| Crystal | Symmetry | Functional | Result |
|---|---|---|---|
| CdBiSb | P3m1 | r²SCAN+rVV10 | Cd 4d orbital occupancy per atom 10; DOS-weighted average of E − EF over occupied Cd 4d states -9.17 eV; Bi 6s orbital occupancy per atom 1.9; DOS-weighted average of E − EF over occupied Bi 6s states -11.16 eV; Bi 6p orbital occupancy per atom 3.3; DOS-weighted average of E − EF over occupied Bi 6p states -2.93 eV |
| Ni2RhGe | Fmmm | r2SCAN | Ni 3d orbital occupancy per atom 8.8; DOS-weighted average of E − EF over occupied Ni 3d states -1.94 eV; Rh 4d orbital occupancy per atom 8.4; DOS-weighted average of E − EF over occupied Rh 4d states -3.05 eV; Ge 4s orbital occupancy per atom 1.5; DOS-weighted average of E − EF over occupied Ge 4s states -9.72 eV |
| MoBr3 (molybdenum tribromide) | P63/mcm | r²SCAN+U+rVV10 | Mo 4d orbital occupancy per atom 4.7; molybdenum 4d band centre (filled states only, valence band top at zero) -2.49 eV; Br 4p orbital occupancy per atom 5.3; bromine 4p band centre (filled states only, valence band top at zero) -1.95 eV |
| AgAuTe2 | C2/m | r²SCAN+rVV10 | Ag 4d orbital occupancy per atom 9.8; DOS-weighted average of E − EF over occupied Ag 4d states -4.68 eV; Au 5d orbital occupancy per atom 9.6; DOS-weighted average of E − EF over occupied Au 5d states -4.28 eV; Te 5s orbital occupancy per atom 1.9; DOS-weighted average of E − EF over occupied Te 5s states -11.54 eV |
| Sc2IrAuC | P4/mmm | r2SCAN | Sc 3d orbital occupancy per atom 1.8; DOS-weighted average of E − EF over occupied Sc 3d states -2.92 eV; Ir 5d orbital occupancy per atom 7.6; DOS-weighted average of E − EF over occupied Ir 5d states -3.61 eV; Au 5d orbital occupancy per atom 9.6; DOS-weighted average of E − EF over occupied Au 5d states -4.88 eV |
| Ti6PdSn2 | P-62m | r2SCAN | Sn 5p orbital occupancy per atom 3.2; DOS-weighted average of E − EF over occupied Sn 5p states -3.08 eV |
| YScCr2B8 | Pmc21 | r2SCAN | Y 4d orbital occupancy per atom 2.1; DOS-weighted average of E − EF over occupied Y 4d states -4.11 eV; Sc 3d orbital occupancy per atom 1.7; DOS-weighted average of E − EF over occupied Sc 3d states -3.23 eV; Cr 3d orbital occupancy per atom 5.0; DOS-weighted average of E − EF over occupied Cr 3d states -2.67 eV |
| C24H26Cd2N4O10 | P-1 | r²SCAN+rVV10 | C 2p orbital occupancy per atom 2.6; carbon 2p band centre (filled states only, valence band top at zero) -4.76 eV; O 2p orbital occupancy per atom 4.8; oxygen 2p band centre (filled states only, valence band top at zero) -3.42 eV |
| CsLiZnCl4 | P21/m | r²SCAN+rVV10 | Cs 5p orbital occupancy per atom 6.0; cesium 5p band centre (filled states only, valence band top at zero) -6.36 eV; Zn 3d orbital occupancy per atom 10; zinc 3d band centre (filled states only, valence band top at zero) -5.18 eV; Cl 3p orbital occupancy per atom 5.7; chlorine 3p band centre (filled states only, valence band top at zero) -1.56 eV |
| FrAcMnSe3 | Cmcm | r²SCAN+rVV10 | Mn 3d orbital occupancy per atom 5.3; manganese 3d band centre (filled states only, valence band top at zero) -2.53 eV; Ac 6d orbital occupancy per atom 1.9; Ac 5f orbital occupancy per atom 0.5; actinium 5f band centre (filled states only, valence band top at zero) -2.27 eV; Se 4p orbital occupancy per atom 4.8 |
| La2Au7Al12 | P-3 | r2SCAN | La 5d orbital occupancy per atom 2.2; DOS-weighted average of E − EF over occupied La 5d states -2.71 eV; La 4f orbital occupancy per atom 0.2; DOS-weighted average of E − EF over occupied La 4f states -1.89 eV; Au 5d orbital occupancy per atom 9.5; DOS-weighted average of E − EF over occupied Au 5d states -6.03 eV |
| C11H18N6 | P-1 | r²SCAN+rVV10 | C 2p orbital occupancy per atom 2.7; carbon 2p band centre (filled states only, valence band top at zero) -5.90 eV; H 1s orbital occupancy per atom 0.7; hydrogen 1s band centre (filled states only, valence band top at zero) -5.91 eV; N 2p orbital occupancy per atom 3.5; nitrogen 2p band centre (filled states only, valence band top at zero) -4.28 eV |
| Mg4NiIn | C2/c | r2SCAN | Ni 3d orbital occupancy per atom 9.1; DOS-weighted average of E − EF over occupied Ni 3d states -1.64 eV; In 5s orbital occupancy per atom 1.7; DOS-weighted average of E − EF over occupied In 5s states -5.71 eV; In 5p orbital occupancy per atom 3.6; DOS-weighted average of E − EF over occupied In 5p states -2.38 eV |
| Hf2TiAlC | P4/mmm | r2SCAN | Hf 5d orbital occupancy per atom 3.1; DOS-weighted average of E − EF over occupied Hf 5d states -2.71 eV; Ti 3d orbital occupancy per atom 2.8; DOS-weighted average of E − EF over occupied Ti 3d states -2.05 eV; Al 3p orbital occupancy per atom 2.5; DOS-weighted average of E − EF over occupied Al 3p states -2.60 eV |
| Pd3Cd2In2 | R-3m | r2SCAN | Pd 4d orbital occupancy per atom 9.4; DOS-weighted average of E − EF over occupied Pd 4d states -3.17 eV; Cd 4d orbital occupancy per atom 10; DOS-weighted average of E − EF over occupied Cd 4d states -8.97 eV; In 5s orbital occupancy per atom 1.2; DOS-weighted average of E − EF over occupied In 5s states -6.02 eV |
| C10H16Cl2N4O8 | P-1 | r²SCAN+rVV10 | N 2p orbital occupancy per atom 3.4; nitrogen 2p band centre (filled states only, valence band top at zero) -6.00 eV; Cl 3p orbital occupancy per atom 1.4; chlorine 3p band centre (filled states only, valence band top at zero) -7.57 eV |